Computed values

Q: What does ωB97X-D3(BJ) give for the gas-phase reaction WF6 + Si(OH)(NH2)3 → W(OSi(NH2)3)F5 + HF (second reactant: a molecular model of a silanol on nitride; surface modeled: silicon nitride)?
A: The ΔS‡(298 K, 1 bar) relative to separated reactants on the singlet surface is -167.3 J/(mol K) and the zero-point energy of the singlet transition state relative to the separated reactants is -3.1 kJ mol⁻¹.

Q: What does ωB97X-D3(BJ) give for the gas-phase reaction HfCl4 + Si(OH)(OSiH3)3 → Hf(OH)Cl3 + SiCl(OSiH3)3 (second reactant: a molecular model of a lone silanol; surface modeled: silica) (remark: another of the model's groups binds in the highest saddle, which may lie too low)?
A: The ΔS‡(298 K, 1 bar) relative to separated reactants on the singlet surface is -234.7 J/(mol K) and the zero-point energy of the singlet transition state relative to the separated reactants is 6.9 kJ mol⁻¹.